| compound | system | theory | remark | stable charge state at the Si VBM [e] | defect charge state with the Fermi level at the Si conduction band edge [e] |
|---|---|---|---|---|---|
| an O vacancy near the interface of ZrO2/SiO2 on Si(001) | 3.7 Å into the amorphous ZrO2 from interface 3, the second interface of SiO2 with ZrO2, at a site bonded to 3 Zr | TASK | one site in one model; shallow levels aren't counted; a lower structure may be missing | 2 | 0.00 |
| H interstitial close to the Si(001)/HfO₂ interface | 0.8 Å into the amorphous HfO2 from interface 2, the lower (001) face of Si against HfO2, bonded to 1 O at charge +1, bonded to 2 Hf at charge -1 | DFT-r2SCAN | one site in one model; shallow levels aren't counted; its depth differs with its charge | 1 | -1 |
| As on the Si site near the interface of Si₄O₅N₂ on Si(001) | 1.6 Å into the amorphous Si4O5N2 from interface 2, at a site bonded to 1 N + 3 O | DFT-r2SCAN | one site in one model; shallow levels aren't counted; includes a wider rearrangement of the stack | 1 | 0.00 |
| Pt on Si's site near the interface of SiO2 on Si(001) (model 3) | 3.4 Å into the Si from interface 1 | HISS | one site in one model; shallow levels aren't counted | 0.00 | -1 |
| H interstitial close to the Si(111)/Si₃N₄ interface | 5.8 Å into the Si from interface 1, bonded to 2 Si at charge +1, bonded to 1 Si at charge -1 | DFT-r2SCAN | one site in one model; shallow levels aren't counted | 1 | -1 |
| interstitial H near the interface of Hf₀.₅Zr₀.₅O₂/SiO₂ on Si(001) | 3.1 Å into the amorphous Hf0.5Zr0.5O2 from interface 2, the first interface of SiO2 with Hf0.5Zr0.5O2, bonded to 1 O at charge +1, bonded to 2 Hf + 1 Zr at charge -1 | TASK | one site in one model; shallow levels aren't counted | 1 | -1 |
| N on Si's site with added H near the interface of Si2N2O on Si(001) | 3.9 Å into the Si from interface 1 | DFT-r2SCAN | one site in one model; shallow levels aren't counted; includes a wider rearrangement of the stack | 1 | 0.00 |
| O-vacancy–H complex near the interface of Al-doped HfO₂/SiO₂ on Si(001) | 0.5 Å into the amorphous SiO2 from interface 2, the first interface of SiO2 with HfO2 | DFT-HSE06 | one site in one model; shallow levels aren't counted; the passivant doesn't stay bonded at the defect; includes a wider rearrangement of the stack | 1 | -1 |